r²SCAN run on RbTi2SbO6 (C2/c) finished: volume per atom = 17 Å³ per atom
r2SCAN+rVV10 shifted to the HSE06 gap run on Cs4TeS (P4/mmm) finished: theoretical absorption edge offset above Eg = 0.56 eV, lowest photon energy with direct absorption coefficient α_dir ≥ 10 μm⁻¹ = 3.48 eV, α at 589 nm (direct transitions only) = 0.00 per μm, theoretical maximum power conversion efficiency of a 0.5 μm thick solar cell from direct absorption = 2.9 %
r2SCAN shifted to the HSE06 gap run on Er3B5O12 (Pmna) finished: refractive index in the long-wavelength limit = 1.79, electronic part of the relative permittivity (εel) = 3.22, n at 589 nm = 1.81, birefringence in the long-wavelength limit = 0.036, birefringence at 589 nm = 0.037, Abbe number Vd = 80
r2SCAN+U shifted to the HSE06 gap run on LiPbVCl6 (P312) finished: refractive index in the long-wavelength limit = 1.92, electronic part of the relative permittivity (εel) = 3.70, n at 589 nm = 1.99, birefringence in the long-wavelength limit = 0.013, birefringence at 589 nm = 0.015, Abbe number Vd = 18
r²SCAN run on Cr3AlC2 (P63/mmc) finished: heat of formation = -0.1 eV atom⁻¹
r2SCAN+rVV10 run on C12H14BiBr5N2 (P21) finished: electron occupation of the 6p subshell per bismuth atom = 1.7, normalized first moment of the occupied Bi 6p projected density of states about the VBM = -2.97 eV, electron occupation of the 2p subshell per carbon atom = 2.8, normalized first moment of the occupied C 2p projected density of states about the VBM = -5.59 eV, electron occupation of the 4p subshell per bromine atom = 5.5, normalized first moment of the occupied Br 4p projected density of states about the VBM = -1.17 eV
r²SCAN run on Hf2TiNi2Pd2As4 (Pm) finished: average Hf Bader charge = 1.71 e, average Ti Bader charge = 1.45 e, average Ni Bader charge = -0.12 e, average Pd Bader charge = -0.63 e, average As Bader charge = -0.84 e
r2SCAN+rVV10 run on BaBiAs2 (C2/m) finished: abs. cross section per particle volume (small sphere in water, 400–700 nm) = 12 μm²/μm³, abs. cross section per particle volume (small sphere in water, 700–1350 nm) = 3.1 μm²/μm³
r2SCAN+rVV10 run on Y6ZnTe3Se2 (C2/m) finished: wavelength of the reflectance dip = 440 nm, reflectance at the local minimum of the reflection spectrum = 25 %
r2SCAN+rVV10 run on Tl3Tb2YS6 (C2/m) finished: splitting of the top two valence bands = 1.05 eV
r²SCAN run on V2Ir9Cu (P4/mmm) finished: abs(CQ) for Cu = 3.90 MHz, highest-frequency Cu NQR line = 1.95 MHz
r2SCAN+rVV10 run on CaLa3Y2Se6 (C2/m) finished: g(EF) = 0.46 per eV per atom